r2SCAN-D4//ωB97X-D3(BJ) gives the gas-phase dissociative ionization e⁻ + InBr3(thf) → InBr2(thf)⁺ + Br + 2 e⁻ (thf: tetrahydrofuran) (remark: not checked against measurements) a thermochemical threshold energy at 0 K of 10.07 eV.